Relaxed structures from a DFT study of interstitial Cl near the interface of amorphous HfO2 on amorphous InGaZn4O7

They can include metastable forms and reference structures, such as a clean host or a free molecule. Learned potentials proposed many of the starting structures, and made any amorphous part.

A periodic cell (ClGa11Hf40In11O157Zn44, net moment 1 μB), relaxed in r2SCAN:
264
Lattice="11 0 0 0 11 0 0 0 26.5684" pbc="T T T"
O 4.484 8.656 0.105
Cl 7.311 8.398 0.273
O 3.021 6.538 0.585
O 10.957 7.197 0.597
In 1.593 2.608 0.776
O 9.737 9.645 1.042
Zn 7.901 6.099 1.08
Zn 0.2 10.869 1.082
Zn 6.083 1.801 1.197
O 1.404 4.562 1.419
O 6.163 5.183 1.39
Zn 2.898 8.421 1.37
O 1.968 10.068 1.364
O 5.479 10.825 1.45
O 8.074 1.75 1.578
In 7.932 10.648 1.629
Zn 3.522 0.146 1.908
Zn 4.537 6.111 1.892
O 0.023 1.68 1.976
Zn 10.12 8.066 2.252
O 2.777 1.893 2.36
Ga 9.414 2.451 2.583
O 8.926 4.196 2.609
O 8.581 6.971 2.62
Zn 6.925 4.065 2.831
O 4.182 7.804 2.837
O 5.637 2.62 2.915
Zn 5.377 9.263 2.942
Zn 1.535 5.248 3.166
O 7.247 9.288 3.236
O 3.588 5.393 3.543
Zn 1.055 1.823 3.682
In 3.766 3.242 3.702
O 0.229 6.57 3.711
O 7.671 0.381 3.793
O 4.239 10.645 3.904
O 10.228 9.231 3.99
In 9.116 5.691 4.14
Zn 5.824 0.887 4.2
O 1.723 3.579 4.324
O 9.989 1.966 4.394
Zn 9.563 0.082 4.521
O 7.13 4.824 4.64
Ga 3.611 7.025 4.606
O 2.274 8.464 4.579
Zn 8.288 8.771 4.747
Ga 0.479 8.069 4.764
O 1.569 0.447 5.034
Ga 2.924 10.136 5.092
O 4.798 2.308 5.303
Zn 6.33 3.421 5.632
O 5.11 7.482 5.589
O 8.292 7.142 5.713
Zn 1.098 4.704 5.831
O 10.1 4.966 5.867
Zn 6.526 6.195 6.013
Zn 9.601 3.064 6.051
O 2.479 6.117 6.173
O 8.847 10.293 6.173
O 6.005 10.915 6.308
Ga 1.252 1.365 6.599
O 0.153 7.933 6.572
O 7.812 2.422 6.726
Zn 5.41 9.053 6.696
O 3.396 9.613 6.848
Ga 7.658 0.507 6.926
Zn 4.672 1.229 6.87
O 0.524 3.016 6.865
O 5.467 4.695 6.976
In 9.53 6.561 7.35
Zn 10.287 9.578 7.356
O 2.857 1.192 7.518
Zn 3.737 5.323 7.489
Zn 2.005 7.673 7.534
O 0.118 0.342 7.647
O 7.8 5.469 8.102
O 6.383 8.351 8.298
O 5.29 2.069 8.541
In 6.663 3.676 8.468
Ga 2.696 10.489 8.471
O 7.696 0.288 8.745
Zn 0.685 3.887 8.665
O 10.804 5.606 8.734
O 9.451 8.399 8.739
O 3.49 6.933 8.817
O 1.476 9.128 8.791
O 2.652 4.18 8.863
Zn 3.335 2.381 9.222
Ga 0.254 0.936 9.401
Zn 4.676 8.377 9.394
In 6.793 6.472 9.601
O 4.224 10.268 9.597
Zn 5.762 0.578 9.663
O 10.715 2.617 9.779
In 7.75 9.362 9.765
O 2.034 0.764 9.883
O 5.382 4.927 10.061
In 10.983 8.961 10.307
O 10.107 10.896 10.348
Zn 8.293 1.352 10.429
In 3.318 5.534 10.438
O 7.398 3.12 10.451
Ga 10.329 5.919 10.461
O 6.08 8.016 10.818
O 8.483 6.14 10.898
O 4.09 2.103 11.042
O 0.575 7.126 11.064
O 6.935 10.983 11.104
Zn 5.587 3.365 11.367
O 8.963 8.879 11.484
In 3.323 10.977 11.529
Zn 8.451 4.288 11.643
Zn 10.795 2.621 11.74
O 10.452 4.549 11.716
O 1.577 9.782 11.921
O 2.311 4.597 12.062
O 3.729 6.903 12.075
Zn 2.079 7.949 12.176
Zn 9.433 10.631 12.235
O 9.111 1.599 12.291
Zn 2.743 2.664 12.386
Zn 8.328 7.402 12.541
Ga 5.196 7.95 12.527
O 4.72 9.731 12.577
Zn 6.388 10.773 12.944
O 1.022 1.814 12.964
Zn 0.585 5.432 13.073
O 5.149 4.004 13.172
O 6.559 7.032 13.394
O 3.713 0.924 13.452
O 8.191 4.101 13.561
Zn 3.492 5.104 13.608
Zn 1.043 10.856 13.688
O 6.548 1.609 13.78
O 1.393 7.104 13.771
Ga 8.281 2.265 13.853
Zn 6.489 5.093 13.949
O 9.552 6.659 13.88
O 10.206 9.963 13.875
Zn 10.751 8.114 14.329
O 7.159 9.579 14.289
O 2.946 3.192 14.387
O 10.934 4.26 14.633
Zn 4.077 10.245 14.594
Hf 4.804 2.22 14.668
O 4.518 8.204 14.733
O 2.177 9.707 14.87
Hf 1.13 2.674 14.981
O 9.317 1.517 15.179
Hf 9.272 5.245 15.325
O 3.101 5.739 15.421
Hf 2.58 7.7 15.41
Hf 8.744 10.305 15.377
Hf 6.5 7.835 15.523
O 0.984 0.838 15.603
O 7.248 5.883 15.595
O 4.764 0.668 16.008
O 5.089 3.746 16.032
O 8.467 8.327 16.108
O 8.182 3.748 16.22
O 0.643 7.913 16.154
O 7.535 0.439 16.549
O 10.256 9.971 16.625
O 1.827 3.279 16.808
Hf 1.308 10.251 16.865
O 5.357 6.543 17.003
O 5.879 9.073 17.03
Hf 3.366 4.612 17.102
O 9.793 6 17.116
Hf 8.725 2.054 17.208
O 2.887 8.754 17.179
Hf 6.574 4.689 17.35
Hf 10.098 8.003 17.467
Hf 5.829 0.044 17.665
O 10.24 3.482 18.047
O 1.927 0.658 18.108
Hf 4.448 7.898 18.182
O 10.126 0.994 18.292
O 7.222 2.827 18.311
O 2.944 6.199 18.306
Hf 0.881 2.267 18.526
O 4.858 4.245 18.485
O 7.654 5.795 18.727
O 0.337 9.35 18.661
O 8.734 8.642 18.901
O 7.455 0.233 19.02
O 4.669 9.867 18.951
O 5.067 1.464 19.203
O 2.275 3.773 19.218
Hf 9.544 5.081 19.163
O 0.243 6.785 19.296
Hf 9.331 10.576 19.574
O 5.575 7.353 19.819
Hf 4.146 3.201 20.068
Hf 1.81 5.651 20.066
Hf 7.619 7.615 20.23
Hf 7.175 1.946 20.295
O 8.624 3.607 20.361
Hf 1.026 8.755 20.406
O 0.559 1.961 20.522
O 2.698 7.529 20.608
Hf 4.319 10.947 20.556
O 2.357 10.27 20.679
O 8.954 1.099 20.833
O 10.901 4.636 20.755
O 8.988 6.385 20.856
O 3.282 1.656 21.145
O 5.875 3.406 21.057
O 10.815 10.309 21.075
O 3.506 4.942 21.22
O 8.31 9.446 21.293
O 6.134 0.482 21.427
Hf 9.953 2.724 21.591
Hf 4.638 7.316 21.675
O 4.753 9.375 21.792
Hf 1.533 0.735 21.881
O 6.708 7.828 22.116
O 10.875 7.929 22.091
O 1.353 5.903 22.33
Hf 10.164 5.858 22.421
O 7.834 2.487 22.624
Hf 6.636 9.919 22.605
O 5.558 5.849 22.8
O 1.599 3.107 22.883
Hf 6.504 4.032 22.908
Hf 9.924 9.82 22.923
O 10.779 1.108 23.019
Hf 2.825 4.556 23.14
O 1.34 9.723 23.086
O 8.118 5.458 23.185
O 10.201 3.96 23.255
O 3.501 7.47 23.337
O 4.538 3.43 23.544
Hf 1.471 7.671 23.509
O 8.268 10.841 23.524
O 2.508 0.827 23.73
O 8.715 8.205 23.921
Hf 7.06 6.955 24.078
O 5.662 0.621 24.208
O 5.897 8.84 24.351
Hf 0.397 2.536 24.529
O 10.934 6.728 24.538
Hf 7.753 1.498 24.579
Hf 4.03 1.868 24.78
O 2.463 5.742 24.784
O 7.03 3.512 24.871
O 10.674 9.604 24.9
Zn 9.065 4.339 25.068
Hf 1.78 10.437 25.052
O 9.441 2.239 25.17
O 2.132 8.439 25.316
O 2.367 2.958 25.42
O 5.617 6.138 25.378
Hf 3.953 7.247 25.394
Hf 9.732 8.045 25.747
O 0.045 4.157 25.784
O 8.491 6.147 25.771
O 3.629 0.081 25.866
Hf 5.513 10.233 25.874
O 0.788 0.952 26
O 7.278 0.258 26.176
Zn 5.811 4.338 26.188
O 4.958 2.593 26.43
Hf 1.12 5.753 26.379

A periodic cell (ClGa11Hf40In11O157Zn44, net moment 1 μB), relaxed in r2SCAN:
264
Lattice="11 0 0 0 11 0 0 0 26.5684" pbc="T T T"
O 3.059 6.498 0.541
O 10.951 7.205 0.533
In 1.556 2.614 0.763
Zn 7.865 6.022 1.105
O 9.738 9.51 1.13
O 1.888 10.032 1.073
Zn 0.086 10.862 1.053
Zn 6.112 1.659 1.162
Zn 2.856 8.388 1.279
O 1.378 4.569 1.368
O 6.162 4.989 1.447
O 5.46 10.696 1.426
Cl 6.443 7.851 1.461
Zn 3.5 0.138 1.598
In 7.834 10.328 1.59
Zn 4.552 6.101 1.903
O 0.026 1.612 2.026
O 8.011 1.263 2.272
O 2.779 1.843 2.299
Zn 10.309 7.919 2.28
O 8.767 6.834 2.581
O 8.909 3.972 2.702
Ga 9.426 2.239 2.782
O 5.683 2.386 2.94
Zn 6.928 3.884 2.859
O 3.949 7.8 2.871
Zn 5.269 9.234 3.034
Zn 1.637 5.181 3.122
Zn 1.161 1.786 3.642
O 3.663 5.315 3.558
O 7.062 9.926 3.622
In 3.83 3.146 3.673
O 0.343 6.49 3.726
O 4.112 10.663 3.864
O 10.307 9.121 4.026
Zn 5.853 0.682 4.149
In 9.093 5.597 4.136
O 1.772 3.515 4.311
O 10.047 1.822 4.549
O 7.096 4.784 4.627
Ga 3.561 6.986 4.633
Zn 10.253 10.92 4.743
Ga 0.499 7.935 4.845
O 2.26 8.439 4.81
Zn 8.235 8.903 4.772
O 1.42 0.362 5.076
Ga 2.908 10.136 5.114
O 4.785 2.277 5.327
O 5.101 7.511 5.529
Zn 6.29 3.396 5.653
O 8.263 7.179 5.65
Zn 1.095 4.666 5.784
O 10.082 4.949 5.859
Zn 6.495 6.208 5.916
Zn 9.614 3.045 6.102
O 8.959 10.347 6.131
O 2.466 6.053 6.182
O 6.144 10.95 6.172
Ga 1.237 1.405 6.627
O 0.104 7.852 6.634
Zn 5.487 9.076 6.64
O 7.831 2.443 6.749
Zn 4.665 1.105 6.832
O 3.607 9.88 6.835
Ga 7.75 0.532 6.915
O 0.526 3.055 6.886
O 5.496 4.729 6.985
In 9.474 6.546 7.33
Zn 10.319 9.562 7.424
O 2.831 1.258 7.524
Zn 3.745 5.286 7.492
O 0.087 0.378 7.658
Zn 1.835 7.47 7.689
O 7.845 5.428 8.144
O 6.381 8.351 8.265
O 5.3 2.026 8.491
In 6.669 3.65 8.463
Ga 2.715 10.502 8.461
O 7.711 0.267 8.726
Zn 0.707 3.92 8.684
O 10.866 5.67 8.706
O 1.453 9.148 8.711
O 3.451 6.919 8.82
O 9.44 8.399 8.762
O 2.672 4.182 8.877
Zn 3.367 2.381 9.199
Zn 4.673 8.361 9.348
Ga 0.27 0.955 9.416
In 6.805 6.458 9.594
O 4.226 10.249 9.602
Zn 5.764 0.573 9.658
O 10.745 2.64 9.786
In 7.742 9.353 9.774
O 2.044 0.737 9.881
O 5.396 4.914 10.056
In -0.001 8.991 10.33
Zn 8.302 1.335 10.433
O 7.407 3.105 10.444
Ga 10.345 5.941 10.44
O 10.115 10.919 10.36
In 3.341 5.517 10.457
O 6.084 8.011 10.786
O 8.502 6.149 10.89
O 4.105 2.095 11.023
O 0.601 7.144 11.031
O 6.935 10.981 11.097
Zn 5.604 3.349 11.374
O 8.974 8.893 11.493
In 3.337 10.964 11.528
Zn 8.469 4.289 11.625
O 10.469 4.564 11.693
Zn 10.801 2.631 11.753
O 1.583 9.768 11.904
O 2.324 4.583 12.072
O 3.745 6.907 12.057
Zn 2.092 7.938 12.177
O 9.118 1.601 12.299
Zn 9.439 10.637 12.259
Zn 2.758 2.644 12.385
Zn 8.351 7.406 12.541
Ga 5.213 7.946 12.513
O 4.74 9.725 12.572
O 1.031 1.798 12.956
Zn 6.402 10.773 12.951
Zn 0.586 5.422 13.078
O 5.152 3.996 13.17
O 3.731 0.915 13.441
O 6.578 7.034 13.376
O 8.192 4.095 13.539
Zn 3.489 5.07 13.631
Zn 1.051 10.845 13.691
O 6.556 1.607 13.783
O 1.404 7.09 13.764
Ga 8.289 2.263 13.868
Zn 6.492 5.096 13.93
O 9.571 6.647 13.867
O 10.218 9.952 13.889
Zn 10.763 8.1 14.344
O 7.178 9.581 14.294
O 2.949 3.167 14.388
O 10.931 4.236 14.614
Zn 4.089 10.234 14.593
Hf 4.812 2.212 14.679
O 4.535 8.193 14.727
O 2.189 9.689 14.851
Hf 1.129 2.654 14.985
O 9.332 1.51 15.189
Hf 9.265 5.225 15.304
O 3.102 5.722 15.428
Hf 2.597 7.685 15.404
Hf 8.763 10.287 15.402
Hf 6.513 7.834 15.528
O 0.999 0.814 15.601
O 7.245 5.875 15.578
O 4.771 0.657 16.009
O 5.086 3.737 16.037
O 8.479 8.314 16.114
O 8.17 3.728 16.201
O 0.661 7.895 16.153
O 7.547 0.428 16.561
O 10.277 9.946 16.651
O 1.824 3.26 16.803
Hf 1.326 10.228 16.867
O 5.37 6.549 17.001
O 5.893 9.072 17.042
Hf 3.357 4.602 17.121
O 9.78 5.978 17.078
Hf 8.728 2.051 17.221
O 2.91 8.754 17.157
Hf 6.576 4.692 17.346
Hf 10.13 7.964 17.489
Hf 5.835 0.042 17.676
O 10.241 3.464 18.039
O 1.932 0.638 18.115
Hf 4.455 7.897 18.184
O 10.128 0.979 18.306
O 7.23 2.843 18.318
O 2.944 6.205 18.302
Hf 0.882 2.245 18.53
O 4.864 4.254 18.485
O 7.665 5.811 18.718
O 0.406 9.291 18.669
O 8.764 8.643 18.91
O 7.454 0.252 19.035
O 4.66 9.875 18.959
Hf 9.565 5.081 19.148
O 5.067 1.475 19.208
O 2.282 3.777 19.194
O 0.184 6.687 19.205
Hf 9.319 10.581 19.608
O 5.568 7.342 19.818
Hf 4.145 3.209 20.07
Hf 1.786 5.649 20.06
Hf 7.626 7.594 20.211
Hf 7.18 1.977 20.314
O 8.633 3.613 20.368
Hf 1.063 8.818 20.449
O 0.583 1.946 20.522
O 2.683 7.526 20.603
Hf 4.334 10.973 20.57
O 10.915 4.617 20.739
O 2.378 10.298 20.767
O 8.95 1.118 20.855
O 8.981 6.367 20.867
O 5.872 3.445 21.056
O 10.818 10.337 21.098
O 3.303 1.676 21.181
O 3.48 4.909 21.229
O 8.313 9.468 21.289
O 6.143 0.502 21.441
Hf 9.988 2.74 21.569
Hf 4.645 7.339 21.682
O 4.787 9.381 21.771
Hf 1.544 0.769 21.965
O 10.889 7.931 22.048
O 6.732 7.811 22.088
O 1.343 5.871 22.312
Hf 10.152 5.874 22.448
O 7.787 2.515 22.63
Hf 6.672 9.91 22.576
O 5.534 5.886 22.843
O 1.561 3.01 22.857
Hf 6.467 4.067 22.921
O 10.748 1.116 23.041
Hf 9.944 9.832 22.974
Hf 2.777 4.487 23.122
O 10.193 3.957 23.24
O 8.123 5.467 23.245
O 1.257 9.722 23.167
O 3.477 7.548 23.316
Hf 1.442 7.65 23.5
O 4.525 3.429 23.559
O 8.25 10.844 23.581
O 2.525 0.751 23.809
O 8.736 8.233 23.892
Hf 7.067 7 24.113
O 5.651 0.597 24.238
O 5.905 8.811 24.294
Hf 0.335 2.54 24.546
O 10.878 6.71 24.476
Hf 7.736 1.553 24.556
O 2.452 5.732 24.716
Hf 4.015 1.862 24.829
O 7.024 3.561 24.888
Zn 9.025 4.429 25.033
O 10.614 9.681 24.994
O 9.409 2.257 25.21
Hf 1.776 10.389 25.189
Hf 3.949 7.226 25.328
O 2.029 8.344 25.331
O 2.319 2.986 25.382
O 5.633 6.156 25.425
O 10.971 4.208 25.757
O 8.401 6.319 25.821
Hf 9.602 8.155 25.83
Hf 5.618 10.202 25.837
O 3.655 0.155 25.974
O 0.752 0.985 26.024
Zn 5.762 4.326 26.203
O 7.189 0.592 26.317
Hf 1.105 5.78 26.312
O 7.569 9.042 26.333
O 4.913 2.604 26.48
O 4.355 8.746 26.483

A periodic cell (ClGa11Hf40In11O157Zn44, charge +3), relaxed in r2SCAN:
264
Lattice="11 0 0 0 11 0 0 0 26.5684" pbc="T T T"
O 4.442 8.644 0.042
Cl 7.364 8.313 0.136
O 3.046 6.51 0.61
O 10.989 7.115 0.573
In 1.432 2.568 0.837
O 9.765 9.506 1.049
Zn 7.9 6.048 1.075
Zn 0.161 10.803 1.093
Zn 6.217 1.828 1.167
O 4.979 0.212 1.311
O 6.153 5.147 1.401
Zn 2.981 8.417 1.401
O 1.898 9.973 1.44
O 1.405 4.532 1.48
O 5.784 10.054 1.556
In 7.989 10.394 1.684
Zn 4.534 6.087 1.926
O 10.919 1.601 2.048
Zn 3.215 0.091 2.24
O 7.912 1.377 2.242
Zn 10.219 7.925 2.256
O 2.642 1.919 2.474
O 8.548 6.986 2.6
O 8.843 4.08 2.677
Ga 9.351 2.341 2.779
O 5.611 2.524 2.945
Zn 6.843 4.043 2.882
O 4.193 7.779 2.885
Zn 1.53 5.248 3.206
Zn 5.5 9.019 3.451
O 3.585 5.383 3.581
Zn 1.006 1.935 3.737
In 3.742 3.253 3.732
O 0.203 6.575 3.682
O 7.194 9.894 3.669
O 10.289 9.205 4.019
O 4.158 10.608 3.968
In 9.031 5.71 4.145
Zn 5.728 0.851 4.229
O 1.703 3.622 4.409
O 9.992 1.904 4.539
O 7.044 4.899 4.637
O 2.26 8.457 4.645
Ga 3.586 7.017 4.654
Ga 0.483 8.004 4.812
Zn 10.258 10.993 4.779
Zn 8.345 8.938 4.861
O 1.402 0.4 5.102
Ga 2.855 10.127 5.184
O 4.763 2.363 5.34
O 5.166 7.655 5.453
Zn 6.282 3.494 5.671
O 8.276 7.223 5.698
Zn 1.066 4.76 5.884
O 10.062 5.019 5.858
Zn 6.503 6.294 6.027
Zn 9.594 3.125 6.129
O 6.092 0.037 6.185
O 2.485 6.151 6.194
O 8.962 10.429 6.165
O 0.133 7.928 6.613
Ga 1.241 1.456 6.659
O 7.797 2.515 6.744
Zn 5.449 9.158 6.707
Ga 7.728 0.602 6.92
Zn 4.686 1.251 6.889
O 0.503 3.096 6.92
O 3.485 9.737 6.887
O 5.453 4.799 6.988
In 9.486 6.605 7.362
O 2.852 1.247 7.516
Zn 3.708 5.33 7.538
Zn 10.34 9.613 7.45
O 0.093 0.425 7.674
Zn 1.893 7.604 7.664
O 7.776 5.53 8.115
O 6.357 8.418 8.291
O 5.27 2.117 8.549
In 6.641 3.736 8.488
Ga 2.682 10.536 8.487
O 7.67 0.333 8.726
Zn 0.664 3.943 8.731
O 10.812 5.68 8.733
O 3.439 6.972 8.845
O 9.428 8.441 8.758
O 1.411 9.201 8.755
O 2.635 4.216 8.894
Zn 3.325 2.421 9.242
Ga 0.235 0.99 9.437
Zn 4.651 8.414 9.386
In 6.78 6.516 9.633
O 4.203 10.307 9.615
Zn 5.747 0.627 9.674
O 10.681 2.665 9.809
In 7.738 9.412 9.769
O 2.02 0.81 9.886
O 5.366 4.966 10.067
Zn 8.288 1.401 10.421
In 10.965 9.011 10.352
O 10.078 10.937 10.353
O 7.385 3.164 10.455
In 3.305 5.565 10.469
Ga 10.319 5.972 10.467
O 6.048 8.066 10.818
O 8.474 6.184 10.908
O 0.584 7.169 11.049
O 6.928 0.021 11.094
O 4.081 2.129 11.064
Zn 5.585 3.397 11.379
In 3.3 0.005 11.526
O 8.945 8.92 11.501
Zn 8.445 4.33 11.65
O 10.444 4.598 11.72
Zn 10.774 2.67 11.771
O 1.558 9.81 11.92
O 2.3 4.611 12.08
O 3.713 6.931 12.099
Zn 2.062 7.975 12.189
Zn 9.409 10.676 12.246
O 9.094 1.636 12.292
Zn 2.737 2.688 12.407
Ga 5.179 7.98 12.537
Zn 8.31 7.438 12.554
O 4.711 9.775 12.595
Zn 6.4 10.797 12.933
O 1.008 1.846 12.975
Zn 0.572 5.449 13.09
O 5.134 4.024 13.178
O 6.536 7.053 13.398
O 3.653 0.936 13.465
O 8.179 4.128 13.567
Zn 3.493 5.135 13.606
Zn 1.025 10.889 13.694
O 6.526 1.628 13.768
Ga 8.257 2.293 13.848
O 1.36 7.128 13.775
O 9.526 6.679 13.888
O 10.189 9.996 13.883
Zn 6.477 5.113 13.951
Zn 10.717 8.143 14.307
O 7.136 9.591 14.283
O 2.943 3.202 14.401
O 10.919 4.276 14.644
Zn 4.064 10.255 14.573
Hf 4.8 2.241 14.68
O 4.488 8.237 14.727
O 2.163 9.732 14.865
Hf 1.114 2.693 14.992
O 9.287 1.531 15.173
Hf 9.257 5.263 15.328
O 3.087 5.763 15.407
Hf 2.547 7.719 15.406
Hf 8.71 10.33 15.366
Hf 6.485 7.844 15.521
O 0.954 0.856 15.614
O 7.234 5.899 15.605
O 4.741 0.661 15.982
O 5.093 3.755 16.026
O 0.599 7.973 16.141
O 8.451 8.344 16.104
O 8.168 3.766 16.228
O 7.5 0.459 16.538
O 10.208 10.015 16.649
O 1.811 3.301 16.822
Hf 1.28 10.266 16.868
O 5.322 6.537 16.994
O 5.852 9.07 17.022
Hf 3.359 4.63 17.083
O 9.781 6 17.139
Hf 8.701 2.063 17.188
O 2.847 8.76 17.178
Hf 6.553 4.7 17.348
Hf 10.063 8.008 17.463
Hf 5.802 0.034 17.651
O 1.909 0.668 18.113
O 10.21 3.466 18.072
Hf 4.41 7.897 18.174
O 10.106 0.993 18.294
O 7.199 2.824 18.301
O 2.91 6.192 18.286
Hf 0.877 2.28 18.535
O 4.834 4.235 18.479
O 7.63 5.806 18.749
O 0.287 9.366 18.655
O 8.705 8.631 18.904
O 4.646 9.859 18.941
O 7.43 0.207 19.005
O 5.043 1.458 19.198
Hf 9.513 5.07 19.19
O 2.247 3.757 19.256
O 0.242 6.808 19.323
Hf 9.311 10.556 19.561
O 5.559 7.344 19.79
Hf 4.127 3.189 20.059
Hf 1.8 5.651 20.058
Hf 7.598 7.575 20.203
Hf 7.14 1.927 20.25
O 8.575 3.6 20.377
Hf 1.001 8.723 20.376
O 0.534 1.96 20.537
Hf 4.288 10.931 20.544
O 2.702 7.544 20.561
O 2.328 10.253 20.629
O 8.922 1.095 20.809
O 10.87 4.621 20.77
O 8.982 6.38 20.869
O 5.856 3.363 21.067
O 10.793 10.293 21.074
O 3.251 1.634 21.162
O 3.556 5.013 21.15
O 8.296 9.443 21.313
O 6.11 0.47 21.417
Hf 9.918 2.709 21.609
Hf 4.617 7.293 21.622
Hf 1.492 0.688 21.837
O 4.711 9.358 21.796
O 6.677 7.809 22.091
O 10.864 7.93 22.091
O 1.361 5.924 22.289
Hf 10.168 5.836 22.434
Hf 6.603 9.912 22.585
O 7.855 2.441 22.669
O 5.544 5.801 22.762
Hf 6.512 3.991 22.893
Hf 9.872 9.755 22.889
O 10.749 1.139 22.991
O 1.678 3.277 22.982
Hf 2.955 4.695 23.104
O 1.407 9.726 23.057
O 8.099 5.404 23.163
O 10.218 3.929 23.285
O 3.474 7.317 23.305
Hf 1.456 7.673 23.487
O 4.559 3.42 23.574
O 8.241 10.76 23.604
O 2.294 0.978 23.769
O 8.735 8.091 23.869
Hf 7.041 6.919 24.005
O 5.705 0.64 24.234
O 5.89 8.842 24.322
Hf 0.5 2.487 24.494
O 10.959 6.644 24.503
Hf 7.745 1.449 24.598
Hf 3.995 1.871 24.795
O 2.503 5.664 24.838
O 10.677 9.502 24.841
O 7.076 3.492 24.901
Hf 1.741 10.407 25.021
Zn 9.117 4.232 25.134
O 9.457 2.228 25.195
O 5.631 6.122 25.349
O 2.135 8.402 25.28
Hf 3.932 7.199 25.387
O 2.388 2.865 25.588
O 3.619 10.976 25.65
Hf 9.768 7.92 25.701
O 0.088 4.057 25.839
O 8.547 6.019 25.787
Hf 5.508 10.192 25.854
O 0.736 0.874 26.039
Zn 5.814 4.354 26.162
O 7.217 0.39 26.35
O 5.033 2.606 26.403
Hf 1.17 5.677 26.412
